Simulation summary

PtCoO₂ (0001) (R3̄m) grown on vanadium pentoxide (001) (P2₁/m) | r2SCAN+rVV10 (remark: this method failed a lab check: work of separation) | ideal work of separation: 1.44 J/m²